DFT results

low-density amorphous InGaZnO4 (5.53 g/cm³), Ga atom (bonded to 5 O; 3.86 Å from the defect) at interstitial H (charge -1; as H on metal; nearest metals Ga at 1.7 Å, Zn at 1.8 Å, Zn at 2.1 Å, Zn at 3.3 Å and Ga at 3.7 Å) by LAK on r²SCAN geometries (remark: such values missed their lab check; a learned potential made the glass; usually not the lowest form at this charge; includes a lasting rearrangement of the glass) → ⁷¹Ga quadrupole coupling constant (C_Q) -11.4 MHz